Computed values

oxygen vacancy with incorporated sulfur near the interface between amorphous Al2O3 and the amorphous InGaZnO4 beneath it, d_int = 0.2 Å (in a-InGaZnO4, from interface #1); HISS (remark: one site in one model; a metastable level in HSE06; the same calculation in HSE06 missed its lab check); transition level above valence band of amorphous InGaZnO4 (+3/+2) 1.75 eV; transition level above valence band of amorphous InGaZnO4 (+1/0) 2.02 eV
O vacancy near the amorphous SiO2/amorphous InGaZnO4 interface (model 2), d_int = 2.3 Å (in a-InGaZnO4, from interface #1); HSE06 (remark: one site in one model; one charge is only metastable; the defect moves or rebonds away from this site; an unsure charge correction; a lower structure may be missing; this method missed its lab check); transition level above valence band of amorphous InGaZnO4 (+2/+1) 4.73 eV